{"formula": "monoclinic Ag2Al2STe3", "sg": "C2", "xc": "PBEsol", "ΔE_f [eV/atom]": -0.39}
{"formula": "SrPd2Zn", "sg": "C2/m", "xc": "vdW-DF2", "average DOS within approximately ±0.4 eV of the Fermi level [states/eV per atom]": 0.335}
{"formula": "B-Nb2O5", "sg": "C2/c", "xc": "HSE06", "computed widest gap in the density of states around E_F [eV]": 4.062, "computed HOMO-LUMO energy gap ΔE_HL [eV]": 4.062, "experiment": "Nb2O5 (U3O8 type): band gap = 3.3 eV"}
{"formula": "HfRhCuAl", "sg": "F-43m", "case": "(110) surface, 6.6 Å film", "xc": "optPBE-vdW", "average DOS within approximately ±0.2 eV of the Fermi level [states/eV per atom]": 0.586}
{"formula": "NiAg2Cu4", "sg": "R3m", "xc": "r2SCAN", "V/N [A^3/atom]": 13.1}
{"formula": "Cu10Sn3", "sg": "P63/m", "case": "Ag substituting for Cu (site 2 of 4), 1 in 20", "xc": "r2SCAN", "cell length a [Å]": 7.327, "c lattice constant [Å]": 7.894, "average distance from the dopant site to its 11 nearest neighbors [Å]": 2.713, "per-atom volume change ΔV/V_0 [%]": 1.887}
{"formula": "orthorhombic Pd-Cu-Al-Sn compound Pd2Cu7Al2Sn", "sg": "Imm2", "xc": "HSE06", "computed bandgap [eV]": 0.00}
{"formula": "orthorhombic Ca-Ni-Ga compound CaNiGa4(001) slab", "sg": "Pmma", "case": "20.5 Å thick film", "xc": "HSE06", "workfunction [eV]": 3.27}
{"formula": "tetragonal Li6S2Se(101) slab", "sg": "I4/mmm", "case": "15.8 Å thick film", "xc": "LDA", "ionization potential (IP) [eV]": 5.24}
{"formula": "tetragonal Ba-Ga compound BaGa(100) slab", "sg": "I4/mmm", "case": "3.7 Å thick film", "xc": "HSE06", "computed bandgap [eV]": 0.00}
{"formula": "tetragonal In6AsSb5", "sg": "P4mm", "case": "Pb-on-In substitution (PbIn) (next to 2 In and 8 Sb), 1 of 12 replaced", "xc": "r2SCAN", "average DOS within approximately ±0.4 eV of the Fermi level [states/eV per atom]": 0.324}
{"formula": "orthorhombic MgVO3 (magnesium vanadium oxide)", "sg": "Cmcm", "case": "S-on-O substitution (S_O) (2-fold site), 1 of 24 replaced", "xc": "r2SCAN", "computed widest gap in the density of states around E_F [eV]": 1.273, "computed HOMO-LUMO energy gap ΔE_HL [eV]": 1.273}
{"formula": "cubic MgCuP (magnesium copper phosphide)", "sg": "F-43m", "case": "(110) facet, 10.2 Å thick film", "xc": "r2SCAN", "specific surface energy [J/m^2]": 0.84}
{"formula": "cubic Bi5Se8 (bismuth selenide)", "sg": "F-43m", "xc": "LDA", "lowest ω_opt(Γ) (< 0 if imaginary) [cm-1]": 26.81}
{"formula": "orthorhombic Mg3S2Se(010) slab", "sg": "Immm", "case": "5.3 Å thick film", "xc": "HISS", "computed bandgap [eV]": 3.93}
{"formula": "CaMgYZn", "sg": "P4mm", "xc": "r2SCAN", "V/N [A^3/atom]": 26.4}
{"formula": "FePtPdNi", "sg": "R3m", "case": "(11-20) surface, 4.0 Å film", "xc": "EAM (force field)", "specific surface energy [J/m^2]": 2.31}
{"formula": "orthorhombic CdNiF4 (cadmium nickel fluoride)", "sg": "Cmmm", "case": "(010) facet, 10.4 Å thick film", "xc": "r2SCAN", "specific surface energy [J/m^2]": 0.58}
{"formula": "Cu-Au-Sn compound CuAu5Sn4", "case": "(110)-oriented slab, thickness of about 12 Å, with substitution of the outermost Sn by In", "xc": "PBEsol", "workfunction [eV]": 4.42}
{"formula": "orthorhombic CrAs2 (chromium arsenide)", "sg": "Cmc21", "case": "(010) facet, 11.3 Å thick film", "xc": "MS-B86bl", "computed bandgap [eV]": 0.00}
{"formula": "Fe5Ni3", "sg": "Cmmm", "case": "neutral Ni vacancy (next to 10 Fe and 2 Ni), 32-atom cell, Ni-rich", "xc": "PBEsol", "formation energy [eV]": 2.31}
{"formula": "monoclinic La2GaN3 (lanthanum gallium nitride)", "sg": "C2/c", "case": "(001) facet, 5.9 Å thick film", "xc": "r²SCAN+D3(BJ)-ATM+SOC", "ionization potential (IP) [eV]": 3.85}
{"formula": "V3Co7", "sg": "C2/m", "case": "(100) surface, 18.6 Å film", "xc": "HSE06", "computed bandgap [eV]": 0.00}
{"formula": "triclinic In4Ga2As5Sb", "sg": "P1", "case": "neutral Ga vacancy (VGa) (site 2 of 2), vs. pure elements, 24 atoms/cell", "xc": "LDA", "remark": "doubtful", "formation energy [eV]": 2.27}
{"formula": "tetragonal SrAgO2 (strontium silver oxide)", "sg": "P4/mmm", "case": "neutral O vacancy (VO), 32 atoms per supercell", "xc": "r2SCAN", "largest atomic shift in the host crystal [Å]": 0.170}
{"formula": "monoclinic Pd-Ni-Au-Sn compound Pd2NiAu3Sn6(110) slab", "sg": "C2/m", "case": "12.1 Å thick film", "xc": "r2SCAN", "computed bandgap [eV]": 0.00}
{"formula": "Fe2Co2Ge (iron cobalt germanide)", "case": "(0001)-oriented slab, roughly 12 angstroms thick, using the ordered phase's crystallographic axes, outermost iron atoms replaced by ruthenium", "xc": "GAM", "workfunction [eV]": 3.90}
{"formula": "rhombohedral LaAlO3", "sg": "R-3c", "case": "As-on-O substitution (AsO), 1 of 24 replaced", "xc": "MACE-MPA-0 (machine-learned potential)", "substitution energy E_sub [eV]": 9.77}
{"formula": "ZrSnTe3S", "case": "2D form", "xc": "PBEsol", "remark": "doubtful", "workfunction [eV]": 5.16}
{"formula": "In8Sn", "sg": "I4/mmm", "case": "(110) surface, 13.6 Å film", "xc": "r2SCAN", "remark": "doubtful", "average DOS within approximately ±0.2 eV of the Fermi level [states/eV per atom]": 0.397}
{"formula": "monoclinic Hf3TaS2TeSe5", "sg": "Pm", "xc": "r²SCAN+D3(BJ)", "bulk modulus K [GPa]": 33}
{"formula": "Ba3Ga2", "sg": "C2/c", "case": "(110) surface, 18.4 Å film", "xc": "HSE06", "average DOS within approximately ±0.2 eV of the Fermi level [states/eV per atom]": 0.587}